* SiH$_4$(ad) → SiH$_3$(ad) + H(ad) on Co/Si-terminated CoSi(100) precovered with CO at 3.4 × 10¹⁴ cm⁻², periodic surface cell of 1.17 square nanometres: harmonic transition-state theory on RPBE//rev-vdW-DF2 log10(k$_{rev}$/s⁻¹) at 300 °C, per site at unit coverages 10.1, log10 of the unblocked reaction probability per gas-surface encounter at 300 °C (no blocking by the layer) -0.1
* reaction of adsorbed HCOOH with adsorbed O to give adsorbed HCOO and adsorbed OH on Ru(10-15) pre-covered with 8.9 O atoms per nm², periodic surface cell of 1.35 square nanometres: harmonic transition-state theory on optB88-vdW//rev-vdW-DF2 (remark: the same calculation in rev-vdW-DF2 missed its lab check on clean surfaces' barriers; the layer rearranges into a higher form than its reference, and a lower one may exist; the search may have missed a lower arrangement of the layer) log10(k$_{rev}$/s⁻¹) at 300 °C, per site at unit coverages 6.4